First-principles data

amorphous InGaZnO_x (In/Ga/Zn molar ratio 4/2/3), O atom (bonded to 2 In and 2 Zn; 3.38 Å from the defect) at an O vacancy holding one H (charge -1; as H on metal; the missing O was bonded to 1 In, 1 Ga and 2 Zn; nearest metals In at 1.4 Å, In at 2.1 Å, In at 2.1 Å, Zn at 3.0 Å and Ga at 3.4 Å) / LAK on r²SCAN geometries (remark: such values missed their lab check; a learned potential made the glass; metals trap two of the electrons, and in HSE06 such forms are almost never as stable as charge +1) / quadrupole coupling C_Q of ¹⁷O -1.78 MHz